formula, case, functional, remark, result
the reaction CH3C(O)2CC(CH2)O* → CH3C(O)O* + CH2C(C)O* on Mo(111), -, harmonic transition-state theory on RPBE//rev-vdW-DF2, -, "log₁₀ of the forward rate constant kf (s⁻¹) at 200 °C 9.6; log₁₀ of the forward rate constant kf (s⁻¹) at 300 °C 10.3; log₁₀ of the forward rate constant kf (s⁻¹) at 400 °C 10.8; lg(k_rev/s⁻¹) at 300 °C, site-normalised, unit coverages -0.3"
the transition state of the gas-phase abstraction SiCl(CH3)3 + H → SiCl(CH2)(CH3)2 + H2, doublet path, ωB97X-D3(BJ), -, imag. freq. (abs. value) 1445 cm^-1; Σq_Hirshfeld (atoms of reactant 1) 0.02 e; sum of atomic spin populations over the first reactant 0.59
gas-phase ion-pair formation e⁻ + BMe2(PH3) → BMe(PH3)⁺ (rearranged) + CH3⁻ + e⁻, -, B2GP-PLYP-D3(BJ)//ωB97X-D3(BJ), not checked against measurements; a structure keeps a stray imaginary mode, thermodynamic threshold (T = 0 K) 9.56 eV
pair of neutral P and Sb atoms in vacuum, "antimony projectile, phosphorus target at rest, energies in the laboratory system, classical scattering by the repulsive branch of the lowest state identified", scalar-relativistic r2SCAN, not checked against measurements, nuclear stopping cross section at 493 eV 665 eV Å²; nuclear stopping cross section at 1479 eV 1190 eV Å²; nuclear stopping cross section at 4931 eV 2060 eV Å²